Br8Cs6Ra in R-3 by r²SCAN+rVV10 → ⟨V_Bader⟩(Cs) 38.9 Å³, ⟨V_Bader⟩(Ra) 31.9 Å³, ⟨V_Bader⟩(Br) 45.3 Å³
N5PY3 in I4/mcm by DFT (r2SCAN) → R at λ = 450 nm 16 %, R at λ = 550 nm 14 %, R at λ = 633 nm 10 %, R at λ = 650 nm 9 %
Cl4InSc in Pbcn by r²SCAN+rVV10 → heat of formation -2.0 eV atom⁻¹
Na2Li2MnO4 in C2/m by r²SCAN+U → energy above the convex hull 40 meV atom⁻¹, theoretical density 3.15 g cm⁻³